compound, space group, case, method, remark, result
Mg₄IrNiIn₂, P-6m2, -, HISS, -, density of states within about 0.4 eV of the Fermi energy 0.391 states/eV per atom
Hf₂TaNbC₄, I4/mmm, "neutral interstitial N atom, 32-atom host supercell, chemical potentials taken from the elemental phases", mBEEF, doubtful: it includes the strain energy of another functional's geometry, formation energy E_f 3.4 eV
nickel disilicide, I4/mmm, "substitutional Mn on the Ni site, -0.75% biaxial strain in the (001) plane, 1/8 doping", PBEsol, -, energy of substitution -0.2 eV
YPd₂Si, P6₃/mmc, "(11-20) surface plane, 10.6 Å thick film", HSE06, -, calculated energy band gap 0.0 eV
Sc₂MoCr, P4mm, "neutral Mo vacancy, 32-atom host supercell, chemical potentials taken from the elemental phases", r2SCAN, -, formation energy E_f 2.8 eV
RbKSr₂I₆, R3, "substitutional Te on the I site (site 1 of 2), 1-in-18 replacement", r2SCAN, -, calculated width of the largest electronic gap close to EF 3.086 eV; calculated energy separation between the highest filled and lowest empty states 0.706 eV
InGa₄Bi, F-43m, "substitutional Tl on the Ga site, with 6.25% thallium", PBEsol, -, density of states within about 0.4 eV of the Fermi energy 0.435 states/eV per atom
InAl₅As₃Sb₃, P3m1, "substitutional Ge on the Sb site (site 3 of 3), 1-in-9 replacement", r2SCAN, -, calculated width of the largest electronic gap close to EF 0.449 eV; calculated energy separation between the highest filled and lowest empty states 0.000 eV
ZrPtSSe₃, Cm, "2D sheet, layer number N = 1", r2SCAN+D3(BJ), doubtful, E_vac − E_CBM 4.8 eV
MoRu2Ni, Imm2, "(100) surface, 8.1 Å film", r2SCAN+rVV10, -, work function 4.5 eV
La₂Y₃, R-3m, "(11-20) surface plane, 5.4 Å thick film", PBEsol, -, γ_surf 1.1 J m⁻²
ScAgAs₂, -, "film with its surfaces parallel to the (101) planes, ≈11-Å-thick layer with the outermost Ag substituted by Cd, indices in the ordered crystal's lattice basis", HISS, doubtful, density of states within about 0.2 eV of the Fermi energy 0.191 states/eV per atom